Simulation summary

TaNb5Mo6 [C2/m, no. 12], manganese substituting for niobium (Mn_Nb) (site 3 of 3), sublattice concentration 1/10 / HSE (remark: doubtful: it includes the strain energy of another functional's geometry) / substitution energy: 2.7 eV
Fe2Nb2O7 [C2/m, no. 12], (0 1 0) slab, film 12.1 angstroms in thickness / HSE / largest spin moment on one atom: 3.610 μB
TiTa2Ge6, (001) film, t_film ≈ 14 Å, surface ∥ parent {0001}_hex / r²SCAN / work function: 4.3 eV
hexagonal GdInO3, manganese substituting for indium (Mn_In), sublattice concentration 1/6 / OFR2 / net spin moment of the cell: 46 μB / largest spin moment on one atom: 6.648 μB
ZrSSe [P3m1, no. 156], arsenic substituting for selenium (As_Se) (site 5 of 5), sublattice concentration 1/15 / HSE06+D3(BJ) (remark: doubtful) / computed widest gap near the Fermi level: 0.457 eV; vs experimental value: ZrSSe (P-3m1): band gap 1.46 eV (single crystal, n-type, approximate)
AgZn2Ga [P4/mmm, no. 123], (1 1 0) slab, film 7.2 angstroms in thickness / HISS / work function: 4.5 eV
IrCo4Ag3 [P3m1], (11-20) surface, 4.0 Å film / HSE / computed band gap: 0.0 eV
GdCu [Pm-3m], (110) surface, 14.6 Å film / r²SCAN / surface energy: 1.0 J/m2
CaTi2O4 [Cmcm, no. 63], chromium substituting for titanium (Cr_Ti), sublattice concentration 1/12 / HSE12s / net spin moment of the cell: 2 μB / largest spin moment on one atom: 2.618 μB
SrAg4 [I4/mmm, no. 139], (1 0 0) slab, film 8.6 angstroms in thickness / r²SCAN (remark: doubtful) / density of states within about 0.2 eV of the Fermi level: 0.400 states/eV per atom
Pd3AuIn [Cmcm, no. 63] / GGA-PBEsol / elastic Debye temperature: 237.1 K
LiNbO3-type ZnGeO3 [R3c] / r²SCAN / formation energy: -1.7 eV/atom
Ge [P43212] / r²SCAN / lattice constant a: 5.948 Å / lattice constant c: 7.101 Å / density: 5.760 g/cm³ / mean distance to the nearest neighbour: 2.485 Å / shortest distance between two atoms other than H: 2.485 Å; vs experimental value: a = 5.93, c = 6.98 Å (γ, tP12, metastable, decompressed from β-Ge), density 5.88 g/cm³ (γ, tP12, metastable, decompressed from high pressure)
IrNi2InB [P2/m, no. 10], gallium substituting for boron (Ga_B), sublattice concentration 1/6 / GGA-PBEsol / lattice constant a: 3.988 Å / lattice constant b: 3.974 Å / lattice constant c: 4.123 Å / mean distance from the doped site to its 6 nearest neighbours: 2.396 Å / change in volume per atom: 3.744 %
Cu2ZnGeTe4 [I-4], P substituting for Cu (site 2 of 2), 1 in 8 / r²SCAN / substitution energy: 2.8 eV
CdMg3Zn2O6 [Cm, no. 8] / MACE-MPA-0+D3(BJ) (machine-learned potential) / formation energy: -2.1 eV/atom
K2MgCoH6 [P-3m1], (11-20) surface, 5.7 Å film / PET-OMat-S (machine-learned potential) / surface energy: 0.2 J/m2
Al2Ti2GeO9 [C2/m, no. 12], phosphorus substituting for oxygen (P_O) (site 3 of 7), sublattice concentration 1/18 / HSE (remark: doubtful) / computed widest gap near the Fermi level: 0.637 eV / net spin moment of the cell: 0.333 μB / largest spin moment on one atom: 0.175 μB
Mn2Ga5, (100) film, ~9 Å thick, outermost Ga replaced by Al / HSE / computed band gap: 0.0 eV
BiTeS2O [P4/nmm, no. 129], (1 0 1) slab, film 11.3 angstroms in thickness / r²SCAN (remark: doubtful) / density of states within about 0.2 eV of the Fermi level: 0.215 states/eV per atom
PtNi2CuAl4 [P4mm], (110) surface, 10.3 Å film / MACE-MPA-0 (machine-learned potential) / surface energy: 1.2 J/m2
BeTe [F-43m, no. 216], tin substituting for tellurium (Sn_Te), sublattice concentration 1/27 / DFT-LDA (remark: doubtful: it includes the strain energy of another functional's geometry) / substitution energy: 3.2 eV
cubic CaSiO3 perovskite [Pm-3m, no. 221], gold substituting for calcium (Au_Ca), sublattice concentration 1/8 / r²SCAN / net spin moment of the cell: 1 μB / largest spin moment on one atom: 0.360 μB
Sr2YAgSe4 [P2/m] / PET-OMAD-S (machine-learned potential) / formation energy: -1.6 eV/atom